Computed values

crystal & system & functional & remark & O 1s XPS binding energy shift (initial-state approximation) referenced to the mean of all O sites in the defect-free film [eV] & initial-state O 1s core-level binding energy shift relative to the same atom in the defect-free structure [eV] \\
\hline
amorphous InGaZnO4 of low density (5.24 g/cm³) & O atom (bonded to 1 In, 1 Ga and 1 Zn; 3.65 Å from the defect) at an O vacancy (charge 0; the missing O was bonded to 2 In and 2 Zn; nearest metals In at 2.1 Å, In at 2.1 Å, Zn at 2.5 Å, Zn at 2.6 Å and Ga at 3.7 Å) & r2SCAN & not checked against measurements; a learned potential made the glass; includes a lasting rearrangement of the glass; with the core hole its sign may differ & 0.47 & -0.17 \\